Calculated properties

Q: What does r²SCAN give for AsBIn₄P₂Sb₂ in Cm?
A: The calculated band gap is 0.20 eV.

Task: estimate the SOGGA result for AlIn₃N₃P in P3m1.
Answer: volume 16.1 Å³ per atom

Q: What does LMBJ give for AlBNP in Pmc2₁ (+2% biaxial strain in the (001) plane)?
A: The calculated smallest direct gap is 1.486 eV.

Q: What does r²SCAN give for RbInO2 in R-3m (+3% uniaxial strain along [0001])?
A: The volume is 15.9 Å³ per atom.

Q: What does GGA-PBEsol give for Cs3KAu2AsP in Pm?
A: The volume is 32.9 Å³ per atom.

Task: estimate the r²SCAN result for Fr₂MgTe₂ in Ibam.
Answer: hole mass (harmonic mean over directions) 1.250 m_e

Q: What does GGA-PBEsol give for MoSnY in P4/nmm?
A: The lowest optical phonon at the zone centre (negative if imaginary) is 25.29 cm⁻¹.

Task: estimate the PET-OMAD-S (machine-learned potential) result for AlGa₂InP₃Sb in Pm.
Answer: shear modulus (Hill average) 32.94 GPa, Young's modulus (Hill average) 84.88 GPa, highest zone-centre vibration of the computed cell 407.5 cm⁻¹, energy of mixing from Ga3AlSbP3 and In3AlSbP3 in the Pm structure -6.444 meV/atom, Poisson's ratio (Hill average) 0.288 and Vickers hardness (empirical estimate) 4.974 GPa